Computed values

With PET-OMat-S (machine-learned potential), we obtain for GaAlBAs3 (Pm) a formation energy from the elements of -0.14 eV per atom.
With PBEsol, we obtain for Heusler ZrNi2In(110) surface (Fm-3m, No. 225) (thickness t = 6.6 Å) a surface energy σ of 1.71 J/m^2.
Calculations on tetragonal rutile vanadium dioxide with PBEsol yield a D(E) averaged from about 0.2 eV below to about 0.2 eV above EF of 0.503 states/eV per atom, a spin polarization near the Fermi level of 83.15 % and a largest local magnetic moment (spin contribution) of 0.801 μB.
Calculations on ScHfZr2(001) surface (Pnma, No. 62) (thickness t = 6.4 Å) with r2SCAN+SOC (remark: doubtful: it includes the strain energy of another functional's geometry) yield a surface energy σ of 1.83 J/m^2.
With r2SCAN, we obtain for a nanosheet of HfPt3Se8 an ionization energy of 5.51 eV.
Calculations on Na2MnBr2Cl2 (Pmm2) with HLE16 yield a net spin moment of 0.71 μ_B/atom.
With PBEsol, we obtain for SrRuZnP(100) surface (P4/nmm, No. 129) (thickness t = 11.8 Å) a D(E) averaged from about 0.2 eV below to about 0.2 eV above EF of 0.502 states/eV per atom.
Calculations on BaSrCuGe(11-20) surface (R3m, No. 160) (thickness t = 4.3 Å) with r2SCAN yield a surface energy σ of 0.59 J/m^2.